At the DFT-HSE06 level, amorphous InGaZnO4 with an O vacancy, quenched at a rate of 3 K/ps (structure 1, 168 atoms per cell) (remark: a learned potential made the glass; not checked against measurements; the highest saddle's energy is only estimated) shows a long-range migration barrier from the lowest-energy site, charge state +2 of 1.55 eV.
At the r2SCAN on r2SCAN+rVV10 geometries level, a surface O atom (bonded to Si, and to Si of the adsorbate; 0.5 Å below the adsorbate-free surface's top heavy atom; one of 3 alike) beside the adsorbed product of the step O-H* + (O)2SiCl2* → (O)3SiCl* + HCl (earlier: SiCl4 binds at O-H and loses Cl as HCl, then the grafted group loses Cl as HCl to another O-H) on a-SiO2 (4.1 OH/nm²) (surface coverage 0.69 nm⁻²) (remark: one small patch, and a learned potential made the glass; the surface is metastable, as it has a lower form; the product may have lower forms) shows a Bader effective charge of oxygen in the ground state of -1.60 e and a QTAIM charge of O in the presence of the core hole, including the hole's charge of -0.89 e.
At the rev-vdW-DF2 level, atomic H adsorbed on Ru(0001) precovered with 1.9 PhEt per nm² (1.59 nm² cell, PhEt: ethylbenzene) shows a total net Bader charge summed over the adsorbate atoms of -0.28 e, an adsorbate-induced work function change of 0.06 eV and a highest harmonic wavenumber of the adsorbate of 1127 cm-1.